{"compound": "rock-salt NaCl", "space_group": "Fm-3m", "system": "+1.6% uniaxial strain along [110]", "method": "GGA-PBEsol", "wavenumber of the lowest-lying optical phonon at the Brillouin zone centre (negative if imaginary) [cm-1]": 162.9}
{"compound": "K4H3F", "space_group": "Pm-3m", "method": "GGA-PBEsol", "mean electronic dielectric constant ε_∞": 2.621, "orientationally averaged refractive index in the long-wavelength limit": 1.619, "Δn (n_e − n_o)": 0.000}
{"compound": "AlIn2PAs2", "space_group": "I-4m2", "method": "PET-OMAD-S (machine-learned potential)", "volume per atom [Å3/atom]": 25}
{"compound": "WMoGe4", "space_group": "P4/mmm", "method": "PET-OMat-S (machine-learned potential)", "volume per atom [Å3/atom]": 15}